Calculated properties

| Compound | Symmetry | System | Theory | Electron affinity χ [eV] | measured |
|---|---|---|---|---|---|
| PbTeO3 | P41 | (110) surface, ending in half a plane of Pb2Te2 over 2 O, from the bulk band edges | HSE06 | 2.57 | - |
| O6 Pt2 Sr3(010) slab | C2/c, #15 | top layer half a plane of Pt, then PtO4, from the bulk band edges | HSE06 | 2.74 | - |
| Ca1 O2(110) slab | Pna21, #33 | top layer O, then O and CaO, from the bulk band edges | HSE06 | 0.21 | - |
| Ba5 P4(100) slab | Cmce, #64 | top layer P, then 2 Ba, from the bulk band edges | HSE06 | 2.80 | - |
| Ag1 In1 O8 W2(110) slab | P2/c, #13 | top layer O, then O, WO, In and O, from the bulk band edges | HSE06 | 4.48 | - |
| K3O(NO2) | I4cm | (310) surface, ending in O over half a plane of N and K, from the bulk band edges | r2SCAN | 2.29 | - |
| pyrochlore-type In2Si2O7(110) slab | - | top layer half a plane of InSi, then 2 O, from the bulk band edges | r2SCAN | 3.72 | - |
| Mg5 O6 Zn1(131) slab | C2/m, #12 | top layer Mg5 O6 Zn1, then Mg5 O6 Zn1, from the bulk band edges | r2SCAN | 0.70 | - |
| Mg2(BO3)F | Pnma | (110) surface, ending in half a plane of O over B, from the bulk band edges | HSE06 | 0.75 | - |
| orthorhombic SiSe2(100) slab | Ibam, #72 | top layer Se, then Si, from the bulk band edges | HSE06 | 3.59 | - |
| Ag2 O8 P2 V1(011) slab | P21/c, #14 | top layer half a plane of O, then half a plane of O and Ag2O, from the bulk band edges | HSE06 | 3.74 | - |
| β-BiF3(010) slab | - | top layer F, then BiF, from the bulk band edges | HSE06 | 3.13 | - |
| Ca1 Mg3 N4 Si1(101) slab | I41/a, #88 | top layer Mg, then Mg (out of MgN), MgN, N (out of MgN) and CaMg, from the bulk band edges | HSE06 | 0.05 | - |
| Pb1 Se1(111) slab | Cmcm, #63 | top layer Pb1 Se1, then Pb1 Se1, from the bulk band edges | r²SCAN+rVV10 | 3.76 | Pb1 Se1 (Fm-3m): electron affinity 4.2 eV |
| C12H12CdN12(110) slab | P-1, #2 | top layer H, then H and N, from the bulk band edges | HSE06 | 1.37 | - |
| Ag2 Al1 Ga1 Te4(101) slab | I-4, #82 | top layer Ag, then Te, Ag, Te and Al, from the bulk band edges | r²SCAN+rVV10 | 3.99 | - |
| 3R-AgInO2(01-15) slab | - | top layer half a plane of Ag, then O, from the bulk band edges | HSE06 | 4.12 | - |
| Ba2 Bi1 O4(001) slab | P1, #1 | top layer O, then O, 2 Ba and 2 O, from the bulk band edges | r2SCAN | 2.14 | - |
| F1 Nb1 O3 Zn1(20-1) slab | C2/m, #12 | top layer F, then Zn and 2 O, from the bulk band edges | HSE06 | 2.95 | - |
| MnInGaF6 | P312 | (0001) surface, ending in half a plane of In over 3 F, from the bulk band edges | r²SCAN+U | 2.50 | - |
| Ba3CaSn2 | Ibam | (110) surface, ending in half a plane of Ba over Ba, from the bulk band edges | HSE06 | 1.70 | - |
| Au2 F8 Sn1(01-1) slab | P-1, #2 | top layer F, then F and F, from the bulk band edges | r²SCAN+rVV10 | 7.21 | - |
| Pt1 Rb2 S2(010) slab | Immm, #71 | top layer S, then Rb2Pt, from the bulk band edges | r²SCAN+rVV10 | 3.06 | - |
| Be1 Hg1 S2(101) slab | I-42d, #122 | top layer half a plane of S, then Hg, from the bulk band edges | HSE06 | 4.48 | - |
| Hf2Pd2InSb | I-42d | (101) surface, ending in half a plane of Pd over HfSb, from the bulk band edges | HSE06 | 3.63 | - |
| Ca(H2PO4)2·H2O(001) slab | P-1, #2 | top layer H, then H and O, from the bulk band edges | HSE06 | 0.95 | - |
| As3 P1 Si2 Zn2(11-1) slab | C2, #5 | top layer ZnSiAsP, then ZnAs, from the bulk band edges | r2SCAN | 3.84 | - |
| Ba3ScBi3 | P21/c | (010) surface, ending in Bi over Ba, half a plane of Ba, half a plane of Ba and ScBi2, from the bulk band edges | HSE06 | 2.10 | - |
| LTO La2NiO4(010) slab | - | top layer O, then La, from the bulk band edges | r²SCAN+U | 0.95 | - |
| Ga1 I3 O9(11-20) slab | P63, #173 | top layer half a plane of Ga, then O, from the bulk band edges | r2SCAN | 4.15 | - |
| CaAl2O4 | P63 | (11-20) surface, ending in O over 2 Al, from the bulk band edges | r2SCAN | 2.71 | - |
| wurtzite AlSb(21-30) slab | - | top layer AlSb, then AlSb, from the bulk band edges | HSE06 | 3.42 | AlSb (zincblende, F-43m): electron affinity 3.65 eV |